Crystal & Space group & Method & Atomic volume [Å3/atom] \\
\hline
Y₄C₂SbP & P-6m2 & PET-OMat-S (machine-learned potential) & 21.0 \\
Rb₂TiBr₄Cl₂ & I4/mmm & DFT (r2SCAN) & 31.2 \\
VNi & P2/m & DFT (LDA) & 11.1 \\
ordered HfTe₀.₇₅Se₀.₂₅ & C2 & hybrid DFT (HSE06) & 22.3 \\